Simulation summary

When Ti6IrSe2 (P-62m) is calculated with DFT (r2SCAN), the mean atomic volume is 16 Å^3/atom.

We ran DFT (r2SCAN) on Y12Co5Sb (Immm) and found that its mean atomic volume is 25 Å^3/atom.

We ran DFT (r2SCAN) on Co2RuZnC (P4/mmm) and found that its mean atomic volume is 11 Å^3/atom.

When Ca3Ga4Ge2 (P-62m) is calculated with DFT (r2SCAN), the mean atomic volume is 21 Å^3/atom.

We ran DFT (r2SCAN) on ZrTaAl6 (P4/mmm) and found that its mean atomic volume is 17 Å^3/atom.

When Zn16Al13 (I-43m) is calculated with DFT (r2SCAN), the mean atomic volume is 16 Å^3/atom.

We ran DFT (r2SCAN) on Ag2ZnGa3 (C2/m) and found that its mean atomic volume is 17 Å^3/atom.

When K2HgSnI6 (R3) is calculated with r2SCAN+rVV10, the mean atomic volume is 45 Å^3/atom.